First-principles data

* IrF adsorbed on Ir(211) precovered with 5.5 F per nm², 1.09 nm² cell: rev-vdW-DF2 shortest bond from adsorbate Ir to surface Ir 2.56 Å, Ir-F bond length within the adsorbate 1.87 Å